{"formula": "one Cr atom on free-standing pristine monolayer 1H-MoS2, at 2% biaxial tension", "xc": "RPBE on r2SCAN+rVV10 geometries", "remark": "not checked against measurements; assumes that the spin changes freely", "barrier to pass through the sheet from where it lands [eV]": 1.79}
{"formula": "one Nb atom on a substrate-free 1T-SnS2 single layer with an isolated S vacancy in the upper atomic plane of S", "xc": "RPBE on r2SCAN+rVV10 geometries", "remark": "not checked against measurements; may not be converged; a trap on the path costs more to leave; from below, a trap on the path costs more to leave", "barrier to pass through the sheet from where it lands (from above) [eV]": 0.33, "barrier to pass through the sheet from where it lands (from below) [eV]": 1.22}
{"formula": "one S atom on free-standing graphene with a six-atom hole (one ring)", "xc": "r2SCAN+rVV10", "remark": "r2SCAN+rVV10 missed the one such barrier measured; the atom falls into the opening, which then holds it; leaving the opening costs more", "barrier to pass through the sheet from where it lands [eV]": 0.00}
{"formula": "one Zn atom on free-standing monolayer 1H-MoTe2 with one Te vacancy in the upper face", "xc": "r2SCAN+rVV10", "remark": "not checked against measurements; assumes that the spin changes freely", "barrier to pass through the sheet from where it lands (from above) [eV]": 2.84, "barrier to pass through the sheet from where it lands (from below) [eV]": 1.17}
{"formula": "one Sc atom on suspended single-layer 1H-TaS2 with one O substituting for S on the upper side", "xc": "r2SCAN+rVV10 on rev-vdW-DF2 geometries", "remark": "not checked against measurements; noisy, as this method makes the sheet falsely magnetic", "barrier to pass through the sheet from where it lands (from above) [eV]": 4.16, "barrier to pass through the sheet from where it lands (from below) [eV]": 3.71}
{"formula": "one Cl atom on free-standing monolayer 1H-WSe2 with one Se vacancy in the upper face", "xc": "HSE06-D3(BJ) on r2SCAN+rVV10 geometries", "remark": "r2SCAN+rVV10 missed the one such barrier measured; bonds of the sheet break open; the atom probably desorbs more easily than it passes; partly strain, at r2SCAN+rVV10's lattice constant", "barrier to pass through the sheet from where it lands (from above) [eV]": 7.25, "barrier to pass through the sheet from where it lands (from below) [eV]": 4.97}
{"formula": "one Ca atom on free-standing monolayer 1T-PtSe2 with one Pt vacancy", "xc": "r2SCAN+rVV10", "remark": "not checked against measurements; the atom pulls one of the sheet's from its place; leaving the opening costs more", "barrier to pass through the sheet from where it lands (from above) [eV]": 1.65, "barrier to pass through the sheet from where it lands (from below) [eV]": 1.42}
{"formula": "one Zn atom on a substrate-free 1T-PtS2 single layer with an isolated S vacancy in the upper atomic plane of S", "xc": "HSE06+rVV10 on r2SCAN+rVV10 geometries", "remark": "not checked against measurements; assumes that the spin changes freely", "barrier to pass through the sheet from where it lands (from above) [eV]": 2.12, "barrier to pass through the sheet from where it lands (from below) [eV]": 1.82}
{"formula": "one F atom on free-standing monolayer h-BN with a 21.8° tilt boundary of pentagons and heptagons, with B-B bonds", "case": "the relaxed defect's two sides differ, and one is called the upper", "xc": "HSE06-D3(BJ) on r2SCAN+rVV10 geometries", "remark": "r2SCAN+rVV10 missed the one such barrier measured; bonds of the sheet break open; partly strain, at r2SCAN+rVV10's lattice constant", "barrier to pass through the sheet from where it lands (from above) [eV]": 3.40, "barrier to pass through the sheet from where it lands (from below) [eV]": 3.03, "energy relative to the free atom (at the transition state for passing through) [eV]": 0.29, "energy relative to ½ F2 (at the transition state for passing through) [eV]": 1.05, "energy relative to an adatom on the pristine sheet (at the transition state for passing through) [eV]": 1.38}
{"formula": "isolated Re atom on substrate-free 1T-HfSe2 single layer with a cross-layer Se vacancy pair on nearest-neighbour top and bottom sites", "xc": "r2SCAN+rVV10", "remark": "not checked against measurements; the empty opening is metastable; leaving the opening costs more", "barrier to pass through the sheet from where it lands [eV]": 1.22}
{"formula": "one In atom on unsupported 1H-MoS2 monolayer at 4% biaxial tensile strain with a closest pair of S vacancies split between the two faces", "xc": "HSE06+rVV10 on r2SCAN+rVV10 geometries", "remark": "not checked against measurements; the saddle is unconfirmed; assumes that the spin changes freely", "barrier to pass through the sheet from where it lands [eV]": 0.92}
{"formula": "Sr/1H-WS2 free-standing monolayer with a four-S vacancy cluster made of two adjacent empty columns (one Sr atom)", "xc": "RPBE on r2SCAN+rVV10 geometries", "remark": "not checked against measurements", "barrier to pass through the sheet from where it lands [eV]": 5.61}
{"formula": "one F atom on freestanding graphene bearing a divacancy whose 4 pore-rim carbon atoms have been exchanged for N", "xc": "HSE06-D3(BJ) on r2SCAN+rVV10 geometries", "remark": "r2SCAN+rVV10 missed the one such barrier measured; the atom probably desorbs more easily than it passes; partly strain, at r2SCAN+rVV10's lattice constant", "barrier to pass through the sheet from where it lands [eV]": 2.02}
{"formula": "one Zr atom on a substrate-free 1T-HfSe2 single layer with an isolated Se vacancy in the upper atomic plane of Se", "xc": "r2SCAN+rVV10", "remark": "not checked against measurements; may not be converged; a trap on the path costs more to leave; from below, a trap on the path costs more to leave; assumes that the spin changes freely", "barrier to pass through the sheet from where it lands (from above) [eV]": 1.98, "barrier to pass through the sheet from where it lands (from below) [eV]": 2.03}
{"formula": "one Mn atom on free-standing pristine monolayer h-BN, at 6% biaxial tension", "xc": "HSE06+rVV10 on r2SCAN+rVV10 geometries", "remark": "not checked against measurements; assumes that the spin changes freely", "barrier to pass through the sheet from where it lands [eV]": 3.39}
{"formula": "lone Zr atom on a substrate-free pristine InSe single layer", "xc": "RPBE on r2SCAN+rVV10 geometries", "remark": "not checked against measurements; may not be converged; a trap on the path costs more to leave; the highest hop lies on one face, not in the crossing; this method shows no barrier at that structure", "barrier to pass through the sheet from where it lands [eV]": -0.11}